* Rb2FeO3 (space group #15): DFT-r2SCAN crystallographic density Dx 4.54 g/cm^3, atomization energy per atom 4.07 eV atom⁻¹
* Li2Mn4CdP4 (space group Pmm2): DFT-r2SCAN formation energy from the elements -0.60 eV atom⁻¹
* Zn2SnGeN4 (space group Pmn21): DFT-r2SCAN atomic volume 12.3 Å3/atom
* Na4Ni2Sn5O14 (space group #5): r2SCAN+U formation energy from the elements -1.83 eV atom⁻¹
* Ca2O3(BrO3)3 (space group P1): DFT-PBEsol formation energy from the elements -0.73 eV atom⁻¹
* U3Rh4Ge4 (space group #71): DFT-PBEsol formation energy from the elements -0.53 eV atom⁻¹
* BaGaGe (space group #194): DFT-r2SCAN crystallographic density Dx 5.56 g/cm^3, decomposition energy (negative if stable) -6 meV/atom, atomization energy per atom 3.57 eV atom⁻¹, D(EF) 0.45 per eV per atom
* AgSe3I (space group #53): r2SCAN+rVV10 net spin moment 0.00 μ_B/atom
* TbMg2 Laves phase: DFT-PBE modulus of rigidity 21 GPa, modulus of elasticity 54 GPa
* K3SeS2 (space group #157): DD-RSH-CAM with spin-orbit coupling calculated excess of the smallest direct bandgap over the fundamental bandgap at the DD-RSH-CAM level 0.46 eV
* KLiMn2As2 (space group P4/nmm): DFT-r2SCAN formation energy from the elements -0.70 eV atom⁻¹
* KNaPb2Se3 (space group #9): DFT-HSE06 calculated bandgap energy 1.84 eV
* KLaTc2O6 (space group #51): r2SCAN+rVV10 net spin moment 0.00 μ_B/atom
* MgZn3Te4 (space group #215): DFT-r2SCAN net spin moment 0.00 μ_B/atom
* LiMn2SnS6 (space group #162): DFT-r2SCAN atomic volume 19.8 Å3/atom
* BeB2C2 (space group #194): DFT-r2SCAN net spin moment 0.00 μ_B/atom